## amorphous InGaZnO4 of low density (5.24 g/cm³), O atom (bonded to 1 In, 1 Ga and 1 Zn; 3.49 Å from the defect) at an O vacancy holding one H (charge +1; as H on metal; the missing O was bonded to 1 In, 1 Ga and 1 Zn; nearest metals Ga at 1.5 Å, Zn at 2.4 Å, In at 3.3 Å, Zn at 3.4 Å and Zn at 3.4 Å)
r2SCAN results
remark: such values missed their lab check; a learned potential made the glass
¹⁷O quadrupole coupling constant (C_Q): 5.06 MHz
asymmetry parameter η of the electric field gradient tensor: 0.23